First-principles data

formula, symmetry, functional, computed bandgap energy [eV]
lanthanum copper palladium oxide (La₂CuPdO₆), #148, r²SCAN, 0.00
intermetallic SrCa₃Au₂, #26, r²SCAN, 0.00
LaZnFe2O6, Pm, HSE, 0.91
TlMg(SO4)2, R-3, HSE, 0.87
C₆H₁₄N₄O₂, #15, HSE, 6.69
CsSr2UO5, Immm, HSE, 3.74
Ba2Pd3PtSb4, P-4m2, r²SCAN, 0.00
francium gold oxide (FrAuO₂), #63, r2SCAN+rVV10, 1.96